Calculated properties

WO3 in #65, (110) biaxial strain, ε∥ = +0.75% / r²SCAN0 / theoretical largest eigenvalue gap in the neighborhood of the Fermi level 2.384 eV / theoretical electronic gap between occupied and empty levels 2.384 eV [experiment: WO3 (P21/c): band gap 2.8 eV (n-type)]
defect chalcopyrite ZnGa2S4, Pb dopant on a Ga site (PbGa) (site 1 of 2), site fraction 1/10 / HSE06@PBE / theoretical largest eigenvalue gap in the neighborhood of the Fermi level 1.317 eV / theoretical electronic gap between occupied and empty levels 0.758 eV / cell spin magnetic moment 1 μB / max. atomic spin moment ms 0.114 μB
BiIn3O6 in #146, Ce dopant on an In site (CeIn) (site 1 of 3), site fraction 1/9 / PBEsol (remark: doubtful: the moment doesn't fit the electron count, so bands are partly filled on this k-mesh) / theoretical largest eigenvalue gap in the neighborhood of the Fermi level 1.760 eV / theoretical electronic gap between occupied and empty levels 0.000 eV
Bi3SbSe2Te4, neutral Te monovacancy (VTe) (next to 1 Bi and 2 Sb) in a sheet, simulation box of 20 atoms / PBEsol / theoretical largest eigenvalue gap in the neighborhood of the Fermi level 0.374 eV / theoretical electronic gap between occupied and empty levels 0.369 eV
CdHgS2 in #8, Mn dopant on a Cd site (MnCd), +0.8% equibiaxial strain parallel to (10-10), Mn doping level 25% / HSEsol (remark: doubtful: the step to a band edge, which was taken from another method's bands, may not hold here) / theoretical largest eigenvalue gap in the neighborhood of the Fermi level 0.926 eV / theoretical electronic gap between occupied and empty levels 0.926 eV
SnGeSiN4 in Pm / PBEsol / theoretical largest eigenvalue gap in the neighborhood of the Fermi level 1.467 eV / theoretical electronic gap between occupied and empty levels 1.467 eV
InGa3Se3S in #156, P dopant on a Se site (PSe) (site 1 of 3), site fraction 1/12 / PBE+D3(BJ) (remark: doubtful: the moment doesn't fit the electron count, so bands are partly filled on this k-mesh) / theoretical largest eigenvalue gap in the neighborhood of the Fermi level 0.432 eV / theoretical electronic gap between occupied and empty levels 0.000 eV
SnGe3O8 in #71, neutral Ge monovacancy (VGe) (site 2 of 2), simulation box of 36 atoms / HSE06 / theoretical largest eigenvalue gap in the neighborhood of the Fermi level 0.873 eV / theoretical electronic gap between occupied and empty levels 0.000 eV / cell spin magnetic moment 4 μB / max. atomic spin moment ms 0.622 μB